Computed values

At the r2SCAN, harmonic level, Nb2CAs MAX phase [P63/mmc] (remark: the same as without the splitting, since it is a metal in r²SCAN) shows a frequency of the highest optical mode at Γ with LO–TO splitting of 597 1/cm. At the DFT-r2SCAN level, CuFeS2 [I-42d] (remark: with PBEsol+U's ε∞) shows a frequency of the highest optical mode at Γ with LO–TO splitting of 383 1/cm. According to PBEsol, harmonic, on the crystal relaxed again in that, xenotime YPO$_{4}$ has a frequency of the highest optical mode at Γ with LO–TO splitting of 1160 1/cm. At the r2SCAN+rVV10 level, alpha-CsCl shows a frequency of the highest optical mode at Γ with LO–TO splitting of 166 1/cm and a longitudinal optical phonon frequency at the Γ point of 166 1/cm. When it is measured, the zone-centre LO phonon is 165 cm⁻¹ (CsCl type, infrared reflectivity oscillator fit). According to r2SCAN+D3, trigonal Cs$_{2}$HfF$_{6}$ [P$\bar{3}$m1] has a frequency of the highest optical mode at Γ with LO–TO splitting of 584 1/cm. According to DFT (LDA), cubic Ag$_{2}$MoO$_{4}$ [Fd$\bar{3}$m] has a frequency of the highest optical mode at Γ with LO–TO splitting of 846 1/cm. According to r2SCANh, B1 CaSe has a frequency of the highest optical mode at Γ with LO–TO splitting of 267 1/cm and a longitudinal optical phonon frequency at the Γ point of 267 1/cm. Experiment gives CaSe (Fm-3m) a zone-centre LO phonon of 220 cm⁻¹. At the r2SCAN+D4 level, CsCl-type CsBr shows a frequency of the highest optical mode at Γ with LO–TO splitting of 111 1/cm and a longitudinal optical phonon frequency at the Γ point of 111 1/cm. As measured, it has a zone-centre LO phonon of 112 cm⁻¹ (infrared reflectivity oscillator fit).